First-principles data

SevenNet-l3i5 (machine-learned potential) predicts that Sc5Ag4In [P4/mmm] has a formation energy of -0.31 eV/atom.